| Crystal | System | Theory | Smallest ∠(C–Ge–N) [degrees] | Maximum C–Ge–N valence angle [degrees] | Nitrogen–germanium–nitrogen angle [degrees] |
|---|---|---|---|---|---|
| gaseous GeMe3(Me-amd) | name: (N,N'-dimethylacetamidinato)trimethylgermane | ωB97X-D3(BJ) | 83 | 158 | 54 |